Calculated properties

Q: What does HSE06 give for Ga substituting for Al (site 3 of 3) in In4Al3P5Sb2 (Cm) (11.1% Ga)?
A: The calculated maximum bandgap in the neighbourhood of the Fermi energy is 1.195 eV and the calculated E_gap (HOMO-LUMO) is 1.195 eV.

Task: estimate the r²SCAN+SOC result for neutral Va_Sc in Ba2 O6 Pb1 Sc1 (Fm-3m) (vs. pure elements, 40 atoms/cell) (remark: doubtful: it includes the strain energy of another functional's geometry).
Answer: defect formation energy 14.9 eV

Q: What does HSE06 give for B27-titanium monoboride?
A: The density of electronic states g(E) within roughly 0.4 eV on either side of the Fermi level is 0.354 states/eV per atom.

Task: estimate the HSE06 result for a (11-20) thin film of Al1 Co1 Cu2 (ca. 8 Å thick, outermost aluminum exchanged for indium) (remark: doubtful).
Answer: electron work function 4.2 eV

Q: What does PBEsol give for a (110) thin film of Cu2 Mn1 Rb2 Te4 (slab thickness of about 8 Å, surface indexed in the ordered cell)?
A: The magnetic moment is 0.3 μB/atom.

Task: estimate the N12 result for the (010) surface of PdNiAu2Sn6 (P21/c) (12.8 Å film) (remark: doubtful: it includes the strain energy of another functional's geometry).
Answer: E_surf 0.6 J m⁻²

Q: What does r2SCAN give for a (110) slab of Ir4 Zn5 (I4/mmm) (11.2 Å thin film)?
A: The E_surf is 2.4 J m⁻².

Q: What does r2SCAN give for a neutral Se vacancy in CdZn3S3Se (P3m1) (32-atom cell, from the pure elements)?
A: The defect formation energy is 1.6 eV.

Q: What does PET-MAD-S 1.6 (machine-learned potential) give for Rh1 Ru1 Si2 Sr1 (I-4m2) (remark: without LO-TO splitting)?
A: The maximum zone-center phonon frequency (no LO-TO splitting) is 368 cm-1.

Task: estimate the mTASK result for Co3 Ni5 (Cmmm).
Answer: magnetic moment 1.2 μB/atom

Q: What does HSE06 give for neutral Va_Mg (11-fold site) in Ag4 Ba1 Mg6 (P-6m2) (vs. pure elements, 33 atoms/cell) (remark: doubtful: it includes the strain energy of another functional's geometry)?
A: The defect formation energy is 1.2 eV.

Task: estimate the LDA result for Co2 Mo1 Si3 Ti3 (Amm2).
Answer: density of electronic states g(E) within roughly 0.2 eV on either side of the Fermi level 0.587 states/eV per atom